Computed values

With r²SCAN, we obtain for manganese aluminum (Pnma) a main component V_zz of the EFG tensor at Mn of -3.21 ×10²¹ V/m², a η_Q(Mn) of 0.14, a Mn NQCC (absolute value) of 25.6 MHz, a highest ν_NQR(Mn) of 7.65 MHz, a main component V_zz of the EFG tensor at Al of 0.89 ×10²¹ V/m² and a η_Q(Al) of 0.32. With r2SCAN+U shifted to the HSE06 gap, we obtain for UTl2I4Br2 (C2/m) a refractive index extrapolated to infinite wavelength of 2.08, a high-frequency dielectric constant of 4.31, an index of refraction at 589 nm of 2.18, a Δn (long-wavelength limit) of 0.039, a 589 nm birefringence of 0.050 and a threshold energy for direct absorption of 1 per micrometer of 2.67 eV. With r2SCAN+rVV10, we obtain for Ba4AgGaS6 (P21/c) an electron m* (∥ a) of 0.32 m_0, an electron effective mass along b of 0.64 m_0 and an electron effective mass perpendicular to the ab plane of 1.1 m_0. With r²SCAN, we obtain for BaSr2Al9 (R-3m) a Ba 5p electron count per atom (filled states) of 5.9, a band center ε_5p − E_F of occupied Ba states of -13.54 eV, an Al 3p electron count per atom (filled states) of 2.4 and a band center ε_3p − E_F of occupied Al states of -3.03 eV. With r²SCAN, we obtain for Rb3Sn2(SO4)2Cl3 (C2/m) a K/G of 1.91, a longitudinal elastic wave velocity (v_l) of 3.24 km/s, a transverse elastic wave velocity v_t of 1.80 km/s, a mean sound speed of 2.00 km/s, a Θ_D of 215 K and a minimum lattice contribution to the thermal conductivity of 0.49 W m⁻¹ K⁻¹. With r²SCAN, we obtain for Os2CaP2 (I4/mmm) an ε_2 at 0.5 eV excluding the intraband (Drude) term of 15, an ε_2 at 0.75 eV excluding the intraband (Drude) term of 16, an ε_2 at 1 eV excluding the intraband (Drude) term of 16, an ε_2 at 1.25 eV excluding the intraband (Drude) term of 16, an ε_2 at 1.5 eV excluding the intraband (Drude) term of 14 and an ε_2 at 2 eV excluding the intraband (Drude) term of 8.1. Calculations on CoMgO3 (P-1) with r2SCAN+U yield a bulk modulus B_0 of 184 GPa. Calculations on (NH4)2Cd3(SO4)3(OH)2·2H2O (Cmc2_1) with r2SCAN+rVV10 yield a mean Bader atomic volume of nitrogen of 14.6 Å³, a mean Bader atomic volume of hydrogen of 2.4 Å³, a mean Bader atomic volume of cadmium of 14.4 Å³, a mean Bader atomic volume of sulfur of 3.5 Å³ and a mean Bader atomic volume of oxygen of 15.6 Å³.